Calculated properties

| crystal | symmetry | functional | result |
|---|---|---|---|
| tetragonal Al1 Au4 Cu2 | I4/mmm | r2SCAN | bulk modulus 138 GPa |
| orthorhombic Ir2 Mg1 Pd1 Y3 Zn2 | Amm2 | r2SCAN | interband ε2 (0.5 eV) 70; interband ε2 (0.75 eV) 46; interband ε2 (1 eV) 38; interband ε2 (1.25 eV) 36; interband ε2 (1.5 eV) 31; interband ε2 (2 eV) 17 |
| orthorhombic Ge1 Te4 Ti1 | Cmc2₁ | GW (G0W0 from r2SCAN) | computed least direct gap 0.66 eV; quasiparticle weight at valence top 0.71; quasiparticle weight at conduction bottom 0.69; computed band gap with spin-orbit coupling 0.46 eV; computed least direct gap with spin-orbit coupling 0.56 eV |
| hexagonal Ag1 Cu6 Sn1 | P6̄m2 | r2SCAN | width of hyperbolic range 0.00 eV; mean interband ε2 from 800 to 2500 nm 48 |
| tetragonal F4 Sn1 | I4₁/amd | r2SCAN | computed band gap 4.4 eV |
| monoclinic Ge2 Rh1 Ti2 | C2/m | r2SCAN | permittivity at 633 nm (ε1) 1.7; permittivity at 633 nm (ε2) 21 |
| tetragonal Ni2 Sc1 Sn3 | I4/mmm | r2SCAN | permittivity at 633 nm (ε1) -2.3; permittivity at 633 nm (ε2) 21 |
| Hf(Se2O5)(SeO4) | Cc | r2SCAN | hydrostatic bulk modulus 46.9 GPa |